Calculated properties

r2SCAN meta-GGA predicts that an Au atom occupying a Pt lattice site (site 2 of 5) in Ti$_5$Pt$_5$Ge$_3$Si$_2$ (R3m) (Au doping level: 20%) has a total magnetization of the cell of 1 μB and a maximum local spin moment of 0.778 μB.
r2SCAN meta-GGA predicts that N substituting for O in CdZn3O4 (P-43m) (1 in 16) has a total magnetization of the cell of 1 μB and a maximum local spin moment of 0.471 μB.
r2SCAN meta-GGA gives manganese aluminum cadmium silicide (Mn$_3$Al$_8$CdSi) (P1) (two solute atoms near each other) (remark: doubtful: the moment doesn't fit the electron count, so bands are partly filled on this k-mesh) a total magnetization of the cell of 10.7 μB and a maximum local spin moment of 2.180 μB.
DFT (PBEsol) predicts that a Nb atom occupying a Mo lattice site in Cs$_3$MoO$_3$F$_3$ (R3) (1 of 4 replaced) has a total magnetization of the cell of 1 μB and a maximum local spin moment of 0.307 μB.
DFT (PBEsol) gives a Pd atom occupying a Ta lattice site in ditantalum pentoxide (Ta$_2$O$_5$) (Cmmm) (Pd doping level: 8.33%) (remark: doubtful: the moment doesn't fit the electron count, so bands are partly filled on this k-mesh) a total magnetization of the cell of 0.683 μB and a maximum local spin moment of 0.074 μB.
DFT (PBEsol) gives a neutral N vacancy in MgLaNO (Pmc21) (32-atom cell) a total magnetization of the cell of 1 μB and a maximum local spin moment of 0.036 μB.
optB86b-vdW predicts that Mo substituting for Fe in L12 FePd3 (Pm-3m) (1 in 8) (remark: doubtful) has a total magnetization of the cell of 30.7 μB.
r2SCAN meta-GGA predicts that neutral interstitial O in CuPbAsO$_4$ (P$\bar{1}$) (supercell of 28 atoms) has a total magnetization of the cell of 2 μB and a maximum local spin moment of 0.603 μB.